Simulation summary

O vacancy with added H near the interface of SiO2 on the polar faces of GaN, Ga-face (0001) GaN/a-SiO2 interface 1, 5.8 Å into the SiO2 by r²SCAN (remark: one site in one model; the passivant doesn't stay bonded at the defect; the defect moves or rebonds away from this site; not checked against measurements) → passivation energy referenced to molecular H2 (negative = exothermic, EF at mid-gap of GaN) -0.87 eV
clean m-HfO2(001), surface Hf atom (bonded to 6 O; 0.8 Å below the adsorbate-free surface's top heavy atom) beside intact adsorbed CO, surface coverage 0.95 nm⁻² by r²SCAN ΔSCF on r²SCAN+rVV10 geometries (remark: its lab check passed, but had no case like this; the surface is metastable, as it has a lower form; its calibration, in a metal, may not carry over; a bond of the surface opens; less sure for a transition metal in a compound) → BE(Hf 4f7/2) relative to E_vac of the surface prior to adsorption (single-line experimental calibration) 22.28 eV
amorphous multicomponent oxide with In, Ga and Zn cations in a mole ratio of 4:1:1, O atom (bonded to 1 In, 1 Ga and 1 Zn; 3.24 Å from the defect) at an O vacancy holding one H (charge -1; as H on metal; the missing O was bonded to 3 In and 1 Zn; nearest metals In at 1.9 Å, Zn at 2.2 Å, In at 2.3 Å, In at 2.5 Å and Ga at 3.2 Å) by LAK on r²SCAN geometries (remark: such values missed their lab check; a learned potential made the glass; it may ionize in a larger cell; metals trap two of the electrons, and in HSE06 such forms are almost never as stable as charge +1) → NQCC C_Q for ¹⁷O 4.78 MHz
bixbyite In2O3 (Ia-3), Be substitutional on In, charge -1, C1 symmetry, local vibrational mode: the highest of 3 found about its light atoms, mainly a stretch of O-Be by r²SCAN (remark: its lab check passed, but had no case like this) → ¹⁶O → ¹⁸O isotope shift of the harmonic frequency for an O atom 1.60 Å from the defect Be atom -7.8 cm^-1